{"compound": "α-cristobalite SiO2(101) with 4.9 Si-CH3 per nm²", "system": "etch step (*O)3Si(CH3) + HF(g) + HF(g) → (*O)2SiF(CH3) + *OH + HF(g) (HF breaking the Si-O back bond, with a second HF as the proton's relay), 1.63 nm² cell", "method": "rev-vdW-DF2//r2SCAN+rVV10", "remark": "r2SCAN+rVV10 missed its lab check on barriers; a higher saddle may lie on the way; the saddle covers only a later part of the step", "activation barrier (from the adsorbed state) [eV]": 1.38, "transition-state energy (relative to the separated reactants) [eV]": 0.48}